C6H9N3Se2 [P21] | r2SCAN+D3(BJ) | hole mass (harmonic mean over directions): 3.136 m_e
AlO [Imm2], keeping the GaO lattice | PBEsol | bulk modulus: 89 GPa
Cs2RbKCd4P4 [C2/m], biaxially strained by +1% in the (010) plane | r2SCAN | volume: 31.4 Å³ per atom
cubic TiAl3, -3% [110] uniaxial strain | EAM (force field) (remark: without LO-TO splitting) | highest zone-center phonon: 428 cm⁻¹